Q: What does r²SCAN ΔSCF give for an O atom (of a hydroxyl; neighbours Zn at 1.98 Å (which has 4 O), Zn at 2.04 Å (4 O); H at 0.968 Å; 0.97 Å from the defect) at an O vacancy holding two H (charge +2; as one H on metal and a hydroxyl; the missing O was bonded to 2 Ga and 1 Zn; nearest metals Ga at 1.4 Å, Zn at 1.9 Å, Ga at 2.3 Å, Zn at 3.6 Å and Zn at 3.6 Å) in amorphous ternary oxide containing gallium and zinc in a mole ratio of 1 to 5 (remark: a learned potential made the glass; includes a lasting rearrangement of the glass; without the cell's charged background, about 0.2 eV higher per unit of positive charge)?
A: The oxygen 1s core-level binding energy minus its mean value in the film without defects is 1.11 eV.

Task: estimate the transition-state theory with Eckart tunneling on PW6B95-D3(BJ)//ωB97X-D3(BJ) result for the ligand-exchange pathway from Ga(C₂H₅)₃ + SiH₂Cl₂ to Ga(C₂H₅)₂Cl + SiH₂ClCH₂CH₃ in the gas phase (remark: not checked against measurements).
Answer: log10 rate constant (cm3 molecule-1 s-1, 100 °C, high-P limit) -26.2, log10 rate constant (cm3 molecule-1 s-1, 200 °C, high-P limit) -24.0, log10 rate constant (cm3 molecule-1 s-1, 300 °C, high-P limit) -22.5 and log10 rate constant (cm3 molecule-1 s-1, 400 °C, high-P limit) -21.4

Task: estimate the PBEsol ΔSCF on HSE06 geometries result for an O atom (bonded to 3 Al at 1.80 to 1.90 Å; 1.9 Å from the defect's centre; 3.8 Å into the amorphous Al2O3 from the interface) at an O vacancy (charge +2; 5.1 Å into the amorphous Al2O3 from the interface) in a stack of amorphous Al₂O₃/amorphous InGaZn₄O₇ heterostructure (remark: atoms' shifts narrowly missed their lab check; one small model of the interface; includes a wider rearrangement of the stack; includes this model's interface dipole).
Answer: O 1s core-level shift with respect to the mean binding energy in the interior of a-InGaZn₄O₇ without the defect 2.38 eV, initial-state component of the O 1s binding-energy shift, referenced to the average peak position inside the pristine a-InGaZn₄O₇ 1.05 eV and core-hole relaxation contribution to the O 1s chemical shift vs. the defect-free a-InGaZn₄O₇ interior average 1.33 eV

Q: What does rev-vdW-DF2//r²SCAN+rVV10 give for the reaction HfCp2Cl2 → Hf(C5H5)2Cl* + Cl* (HfCp2Cl2 = dichlorobis(cyclopentadienyl)hafnium) on non-crystalline HfO₂ with 6.7 surface OH groups per square nanometer (in-plane cell area 1.19 nm²) (remark: not checked against measurements; one patch of a glass that a learned potential made)?
A: The energy of the adsorbed products relative to the separated reactants is -1.10 eV.

Task: estimate the HSE06 hybrid DFT result for interstitial H near the interface of Si3N4 on Si(001) (0.5 Å into the Si from interface 1, bonded to 1 N at charge +1, bonded to 2 Si at charge -1, Fermi level at the VBM of Si, against H2 molecules) (remark: one site in one model; the H stays a proton, with its electrons on the stack's own atoms; not checked against measurements).
Answer: formation energy for a defect charge of 0 1.08 eV

Task: estimate the transition-state theory with Eckart tunneling on r²SCAN-D4//ωB97X-D3(BJ) result for the gas-phase reaction Hf(CH3O)3Cp + C6H5OH → Hf(OC6H5)(CH3O)3 + CpH (second reactant: a molecular model of a phenolic hydroxyl; surface modeled: an oxidised carbon mask, or a resist) (remark: not checked against measurements; part of the path wasn't followed, so the barrier may be higher).
Answer: log10 rate constant (cm3 molecule-1 s-1, 100 °C, high-P limit) -20.7, log10 rate constant (cm3 molecule-1 s-1, 200 °C, high-P limit) -19.8, log10 rate constant (cm3 molecule-1 s-1, 300 °C, high-P limit) -19.2 and log10 rate constant (cm3 molecule-1 s-1, 400 °C, high-P limit) -18.7

Q: What does ωB97M-V//ωB97X-D3(BJ) give for the gas-phase DEA pathway of AlH₃(C₂H₄) with AlH₃⁻ as the ionic fragment and C₂H₄ as the neutral fragment (remark: not checked against measurements)?
A: The thermodynamic threshold (T = 0 K) is 0.18 eV.

Task: estimate the ωB97M-V/SMD//B3LYP-D4 with no outer waters result for the aqueous conversion of [InCl2(H2O)4]⁺ (octahedral, singlet) to [InCl2(H2O)5]⁺ (pentagonal bipyramidal, singlet) (balanced by liquid water) (remark: not checked against measurements).
Answer: standard Gibbs energy change (ΔG°, 25 °C) 20.7 kJ/mol

Q: What does r²SCAN+rVV10//rev-vdW-DF2 give for SiH2SiH2 adsorbed on Si-terminated MnP-type RhSi(011) (axes b < a < c) (remark: the same calculation in rev-vdW-DF2 missed its lab check; some starts fell apart, so it may be short-lived)?
A: The ΔE_f [SiH₄(g)/H₂(g) reference] is -1.72 eV.

Task: estimate the r²SCAN+SOC + Boltzmann transport with a constant relaxation time result for cubic Ir₇Mg₄As₆ (Im3̄m) (r²SCAN geometry) (remark: the same calculation in r2SCAN missed its lab check on Hall coefficients for a constant mean free path).
Answer: ordinary Hall coefficient R_0 in the weak-field limit at 295 K (negative for electron-like carriers) -0.028 ×10⁻¹⁰ m³/C

Task: estimate the HSE06 hybrid DFT result for oxygen vacancy near the a-SiO₂/a-InGaZnO₄ interface (distance to interface 2 = 1.5 Å, in a-SiO₂, Si coordination number 2) (remark: one site in one model; shallow levels aren't counted; includes a wider rearrangement of the stack).
Answer: stable defect charge from VBM to CBM of amorphous InGaZnO₄ 2 e

Task: estimate the LC-ωPBE-D3(BJ)/SMD//B3LYP-D4 result for the aqueous reaction HF + [Ga(OH)3(NH2)]⁻ → NH3 + [GaF(OH)3]⁻ (undissociated molecules at 1 mol/L in pure water, no explicit solvent) (remark: checked against only a few measurements; the continuum hydrates HF too weakly; continuum solvation is poor at so high a charge).
Answer: free-energy change ΔG from reactants to products at 25 °C -103.4 kJ/mol

Task: estimate the r²SCAN+SOC result for TlCu4Se3 (P4/mmm) (r2SCAN structure).
Answer: mean Fermi velocity v_F 3.61 ×10⁵ m/s

Q: What does CCSD(T)//PBE0-D3(BJ) give for the gas-phase reaction HfCl3(StBu) → HfCl3(SH) + Me2C=CH2 (remark: not checked against measurements)?
A: The enthalpy of activation at 298 K (one step) is 177.4 kJ/mol.

Task: estimate the HSE06 on r²SCAN geometries result for an O atom (bonded to 2 In, 1 Ga and 1 Zn at 1.93 to 2.28 Å) in amorphous InGaZnO₄ quenched at 270 K/ps (non-defective cell, melt-quench realization 8) (remark: such values missed their lab check; a learned potential made the glass).
Answer: ¹⁷O C_Q 5.32 MHz

Task: estimate the r²SCAN with semicore states result for an O atom (bonded to 3 Ga at 1.83 to 1.98 Å) (the higher in coupling of 2 such) in non-crystalline Ga₂O₃ (non-defective cell, melt-quench realization 1) (remark: such values missed their lab check; a learned potential made the glass).
Answer: ¹⁷O C_Q 5.99 MHz

Task: estimate the r²SCAN+rVV10 result for a single Pt atom adsorbed on Ag(111) (no reaction with the surface) (remark: this method missed its lab check).
Answer: binding energy relative to the free atom (positive = bound) 4.04 eV

Q: What does r²SCAN-D4/SMD//B3LYP-D4 with no outer waters give for the aqueous conversion of [Cu(C2H3O2)2(H2O)3] (square pyramidal, doublet, ligand bound by 2 carboxyl O) to [Cu(C2H3O2)2(H2O)2] (square pyramidal, doublet, ligand bound by 3 carboxyl O) (balanced by liquid water; ligand, in any protonation state: acetate) (remark: not checked against measurements)?
A: The standard Gibbs energy change (ΔG°, 25 °C) is -1.5 kJ/mol.

Task: estimate the r²SCAN+rVV10//rev-vdW-DF2 result for CH2CHCHCH2 adsorbed on Rh(111) (remark: the same calculation in rev-vdW-DF2 missed its lab check; the slab's lower magnetic state isn't used).
Answer: surface binding energy of the adsorbate, E_b (negative if bound) -2.73 eV and ΔE_f [CH₄(g)/H₂(g) reference] 2.62 eV

Q: What does DD-RSH-CAM give for Fe at the Si position in beta-Si₃N₄ (remark: less sure for a partly filled d or f shell; a charge may not be stable; this method missed its lab check)?
A: The (+1/0) defect level above the top of the valence band is 0.40 eV and the (+1/0) defect level below the bottom of the conduction band is 6.49 eV.

Task: estimate the HSE06 (partly with r²SCAN force constants) + T-matrix and Boltzmann transport result for Sb on Ga's site in wurtzite GaN (P63mc) (charge +2, no free-carrier scattering, 1e20 defects/cm³, averaged over directions) (remark: the same calculation in r2SCAN missed its lab check on dopants that give free carriers).
Answer: κ_L (300 K, defect mass perturbation only) 164 W/mK

Task: estimate the r²SCAN-D4//ωB97X-D3(BJ) result for the gas-phase dissociation toluene → C7H7 (SMILES Cc1[c]cccc1) + H (remark: not checked against measurements).
Answer: bond cleavage energy at 0 K 4.55 eV

Q: What does transition-state theory with Eckart tunneling on ωB97M-V//ωB97X-D3(BJ) give for the gas-phase reaction HfCpCl3 + SiF(OH)(OSiH3)2 → Hf(OSiF(OSiH3)2)Cl3 + CpH (second reactant: a molecular model of a silanol beside a fluoride; surface modeled: silica) (remark: not checked against measurements; another of the model's groups binds in the highest saddle, which may lie too low)?
A: The decadic logarithm of the fraction of reactive collisions in the infinite-pressure limit at 100 °C is -16.4, the decadic logarithm of the fraction of reactive collisions in the infinite-pressure limit at 200 °C is -14.9, the decadic logarithm of the fraction of reactive collisions in the infinite-pressure limit at 300 °C is -13.8 and the decadic logarithm of the fraction of reactive collisions in the infinite-pressure limit at 400 °C is -13.0.

Q: What does optB88-vdW//rev-vdW-DF2 give for the reaction CH3NCH* → CH3N* + CH* on Si/Ti-terminated C54-TiSi2(131) (axes a < b < c) (remark: the same calculation in rev-vdW-DF2 missed its lab check; the surface itself rearranges)?
A: The transition-state energy relative to the adsorbed reactant is 1.17 eV.